When Au3InSb (P2/m) is calculated with DFT (PBEsol), the mean distance between the antimony site and the 11 closest atoms is 3.115 Å.